Calculations on rock-salt nickel oxide (100)/tetragonal cesium azide (112) with r2SCAN+rVV10 yield a work of separation of 0.674 J/m², a shortest distance across of 2.09 Å and an interface dipole of 2.02 eV.

With r2SCAN+rVV10, we obtain for cubic ZrRh3(100)/hexagonal molybdenum disulfide (0001), coincidence cell 2 a shortest distance across of 2.22 Å and an interface dipole of -0.248 eV.

Calculations on the a-Al0.8P0.2O1.7/gallium nitride heterojunction with r2SCAN with hybrid band edges (remark: a learned potential made the glass) yield a hole barrier of 1.55 eV.

With r2SCAN+rVV10 with HSE06 band edges, we obtain for X1-La2SiO5(010) grown on orthorhombic phosphorus(010) a valence offset (film less substrate) of -2.78 eV and a conduction offset (film less substrate) of 3.07 eV.

Calculations on Fm-3m Al(100) on C2/c Y2GeO5(110) with r2SCAN+rVV10 yield a shortest distance across of 1.78 Å and an interface dipole of 0.679 eV.

Calculations on Fm-3m VH2(111) on P63mc AlN(10-10) with r2SCAN+rVV10 yield a shortest distance across of 2.02 Å and an interface dipole of 0.517 eV.

Calculations on rhombohedral Zr3O(0001)/WC-type molybdenum phosphide (0001) with r2SCAN+rVV10 yield a work of separation of 5.94 J/m², a shortest distance across of 2.64 Å and a contact potential of -1.37 eV.

With r2SCAN+rVV10, we obtain for stannite silver zinc tin sulfide (001)/cubic SiGe(110) a work of separation of 0.575 J/m², a shortest distance across of 2.49 Å and an interface dipole of 0.168 eV.

Calculations on orthorhombic KAs(010)/trigonal hafnium diselenide (0001) with r2SCAN+rVV10 yield a work of separation of 0.385 J/m², a shortest distance across of 3.20 Å and an interface dipole of -2.78 eV.

With r2SCAN+rVV10, we obtain for rhombohedral KDyS2(0001)/tetragonal copper gallium diselenide (101) a work of separation of 0.242 J/m², a shortest distance across of 3.15 Å and an interface dipole of -2.59 eV.

With r2SCAN+rVV10, we obtain for tetragonal tin(100)/bcc molybdenum(110) a work of separation of 3.21 J/m², a shortest distance across of 2.82 Å and a contact potential of -0.539 eV.

With r²SCAN, we obtain for tungsten carbide/germanium(110) an interface energy of 2.57 J/m².

With r2SCAN+rVV10, we obtain for bcc niobium(110)/monoclinic vanadium pentoxide (001) (remark: this method failed a lab check: work of separation) a work of separation of 3.74 J/m².

With r²SCAN, we obtain for ordered Sr0.5Ca0.5 (space group P-6m2, #187) a bulk modulus of 14 GPa.

Calculations on the interface of In0.5625Al0.1875Ga0.25As0.625P0.375 with In0.625Al0.125Ga0.25As, (001) orientation, at the in-plane lattice constant of InP with HSE06 + SOC yield an electron barrier from the first layer into the second of -0.257 eV, a hole barrier from the first layer into the second of -0.182 eV, a calculated first layer's gap of 1.17 eV and a calculated second layer's gap of 0.730 eV.

With r2SCAN+rVV10 with HSE06 band edges, we obtain for rhombohedral Ba3As2O8(01-15) grown on palmierite-type strontium orthovanadate (01-15), coincidence cell 2 a valence offset (film less substrate) of -0.377 eV and a conduction offset (film less substrate) of 0.660 eV.